Simulation summary

1. reaction SiIN(CH3)2* → N(CH3)2* + SiI* on Si/Ti-terminated C54-TiSi2(131) (axes a < b < c): optB88-vdW//rev-vdW-DF2 (remark: not checked against measurements; a bond is so stretched that an adsorbate may be little more than its pieces; the surface itself rearranges) reaction energy with each species adsorbed separately 0.80 eV
2. the reaction Al(acac)Cl* → Al(acac)* + Cl* on Al-terminated θ-CuAl2(001), acac: acetylacetonate: rev-vdW-DF2 (remark: this method puts whole depositions too far uphill; the surface itself rearranges) reaction energy with each species adsorbed separately 0.75 eV